Within DFT (r2SCAN), an O atom (bonded to 1 In, 1 Ga and 1 Zn; to 2 In, 1 Ga and 1 Zn without the defect; 2.82 Å from the defect) at an O vacancy holding two H (charge 0; as two H on metals; the missing O was bonded to 2 In and 1 Ga; nearest metals Ga at 1.8 Å, In at 2.3 Å, In at 2.4 Å, Ga at 3.2 Å and Ga at 3.4 Å) in low-density a-InGaZnO4 (ρ = 5.24 g/cm³) (remark: such values missed their lab check; a learned potential made the glass) is found to have a nuclear quadrupole coupling constant C_Q of ¹⁷O of -3.05 MHz and a η (EFG) of 0.54.